Simulation summary

PBEsol predicts that RbKCu2O4 (Amm2) (-0.8% (001) biaxial strain) has a mean atomic volume of 18.2 Å³ per atom.
r2SCAN gives GeSi4C5 (Cm) a density of states within about 0.2 eV of the Fermi energy of 0.091 states/eV per atom.
PBEsol+D3(BJ) predicts that GeC (germanium carbide) (P63/mmc) (P63/mmc starting geometry) has a mean atomic volume of 16.9 Å³ per atom.
HSE06 gives a 2D slab of TiMoSe3Te a calculated energy gap of 0.00 eV.
PBEsol gives LiHfZr2 (Pmm2) (under 6 GPa pressure) a unit-cell parameter a of 2.965 Å, a b-axis lattice constant of 4.918 Å, a lattice constant c of 5.324 Å, a D_calc of 7.870 g cm⁻³, an average nearest-neighbor distance of 2.965 Å and a shortest bond length from Hf to its first coordination sphere of 2.965 Å.
PBE gives Mo (Im-3m) a density of states within about 0.2 eV of the Fermi energy of 0.629 states/eV per atom, a mean carrier speed at the Fermi energy of 7.726 10⁵ m/s, a G_VRH of 116.7 GPa, a VRH-averaged elastic modulus E of 304.4 GPa, an elastic stiffness constant C11 of 458.7 GPa and an elastic stiffness constant C12 of 159.5 GPa. As measured, it has a shear modulus of 125.6 GPa (bcc, polycrystal, 293 K), a Young's modulus of 330 GPa (annealed), a C11 of 465 GPa (bcc, single crystal) and a C12 of 176 GPa (bcc).
PBEsol predicts that SnSiO4 (P21) (+1.2% uniaxial strain along [100]) has an effective mass of electrons of 0.53 m_0.
PBEsol predicts that KGeAsBr2 (P-6m2) (under 1.5 GPa pressure) has a density of states within about 0.2 eV of the Fermi energy of 1.154 states/eV per atom.